Simulation summary

A Zn atom (neighbours O at 1.89, 1.92, 2.15 and 2.38 Å; nearest metal Zn at 3.03 Å; 1.73 Å from the defect) at an O vacancy (charge +2; the missing O was bonded to 1 In, 1 Ga and 1 Zn; nearest metals Zn at 1.7 Å, In at 2.1 Å, Ga at 2.9 Å, Zn at 3.2 Å and Zn at 3.5 Å) in amorphous InGaZnO₄ cooled from the melt at 270 K/ps was studied in r2SCAN (remark: such values missed their lab check; a learned potential made the glass; includes a lasting rearrangement of the glass), where its QCC C_Q for Zn-67 equals -37.5 MHz and its asymmetry parameter η of the electric field gradient tensor equals 0.72.